Simulation summary

When RuCpEt(CO)2 adsorbed on amorphous SiO2 with 2.1 OSiMe3 and 2.1 OH per nm² (intact molecule, surface coverage 0.69 nm^-2) is calculated with ωB97M-V//r2SCAN+rVV10 (remark: not checked against measurements; one small patch, and a learned potential made the glass; the surface is metastable, as it has a lower form), the adsorption energy (negative if bound) is -0.85 eV.